{"compound": "SnSi4C", "space_group": "No. 44", "method": "PET-MAD-S 1.6 (machine-learned potential)", "remark": "without LO-TO splitting", "top optical phonon [cm⁻¹]": 593}
{"compound": "Be3Cd2Zn2Se7", "space_group": "No. 8", "method": "r2SCAN-L", "calculated widest gap near the Fermi level [eV]": 1.524, "calculated gap between filled and empty levels [eV]": 1.524}
{"compound": "Ca5InGa2", "space_group": "No. 140", "system": "zinc substituting for gallium (ZnGa), Zn doping level: 12.5%", "method": "r²SCAN", "lattice constant a [Å]": 8.077, "lattice constant c [Å]": 14.91, "mean distance from the doped site to its nearest neighbour [Å]": 2.452, "change in volume per atom [%]": -0.051}
{"compound": "Cu2CdSnS4", "space_group": "No. 31", "system": "phosphorus substituting for sulfur (PS) (site 2 of 3), P doping level: 12.5%", "method": "EV93", "calculated widest gap near the Fermi level [eV]": 0.433, "calculated gap between filled and empty levels [eV]": 0.000, "lab value": "undoped Cu2CdSnS4 (I-42m): band gap = 1.37 eV"}